When polar orthorhombic (Pca21) ZrO2 with Ti on 9.38% of the cation sites (stress-free, one quasi-random Zr29Ti3O64 cell, single domain, axis 1 the long one and 3 along the polarization as counted from fluorite) is calculated with DFT-LDA (remark: not checked against measurements), the elastic constant C44 is 81 GPa, the elastic constant C55 is 82 GPa and the elastic constant C66 is 124 GPa.

When Sr-substituted polar orthorhombic Hf0.5Zr0.5O2 with Sr on 9.38% of cation sites and 4.69% of the O sites vacant to compensate it (cell and ions relaxed to zero stress, single Zr15Hf14Sr3O61 SQS cell, single-domain state, 1 along the long axis, 3 along P measured from the fluorite phase) is calculated with DFT (PBEsol) (remark: not checked against measurements), the elastic constant C44 is 69 GPa, the elastic constant C55 is 58 GPa and the elastic constant C66 is 82 GPa.

When polar orthorhombic (Pca21) Hf0.5Zr0.5O2 with Lu on 6.25% of the cation sites and compensating vacancies on 1.56% of the O sites (stress-free, one quasi-random Hf15Zr15Lu2O63 cell, single domain, axis 1 the long one and 3 along the polarization as counted from fluorite) is calculated with HSE06 hybrid DFT (remark: not checked against measurements), the elastic constant C44 is 88 GPa, the elastic constant C55 is 78 GPa and the elastic constant C66 is 115 GPa.

We ran DFT (PBEsol) on polar orthorhombic (Pca21) ZrO2 with Ce on 6.25% of the cation sites ((001) film at -3% biaxial strain, one quasi-random Zr30Ce2O64 cell, single domain, axis 1 the long one and 3 along the polarization as counted from fluorite) (remark: not checked against measurements) and found that its elastic constant C44 is 83 GPa, its elastic constant C55 is 93 GPa and its elastic constant C66 is 140 GPa.